Calculated properties

compound	system	theory	remark	log10 of the reactive uptake coefficient at 300 °C, excluding site blocking by the layer
dissociation step *Rh(CH₂CHCH₂)(CO)₂ → *Rh(CH₂CHCH₂)(CO) + *CO on O/Rh(111) with 7.9 O atoms per nm² already on the surface	slab area 1.01 × 10⁻¹⁴ cm² per cell	harmonic transition-state theory on rev-vdW-DF2	this method missed its lab check on clean surfaces' barriers; the saddle has no imaginary mode on a rigid slab; the layer rearranges into a higher form than its reference, and a lower one may exist; the search may have missed a lower arrangement of the layer; may be too fast, as any rise to the separated fragments isn't counted	0.0
the reaction MoBr4* → MoBr3* + Br* on Mo(110) precovered with 10.7 H per nm²	1.12 nm² cell	harmonic transition-state theory on rev-vdW-DF2	this method missed its lab check on clean surfaces' barriers; any barrier to entering the layer is left out; may be too fast, as any rise to the separated fragments isn't counted	0.0
HCOOH* dissociation to CHOH* + O* on O/Ru(0001) with an initial coverage of 5.9 O atoms/nm²	slab area 1.02 × 10⁻¹⁴ cm² per cell	harmonic transition-state theory on optB88-vdW//rev-vdW-DF2	the same calculation in rev-vdW-DF2 missed its lab check on clean surfaces' barriers; the barrier may be too high, as the path starts above the reactants' lowest state; any barrier to entering the layer is left out	-6.4
reaction Ir(MeCp)(cod)* → Ir(cyclo[CCH2CH2CHCHCH2CH2CH])(MeCp)* + H* on Ir(211) precovered with 7.7 O per nm²	1.82 nm² cell, cod: 1,5-cyclooctadiene	harmonic transition-state theory on RPBE//rev-vdW-DF2	may be too fast, as any rise to the separated fragments isn't counted	-48.3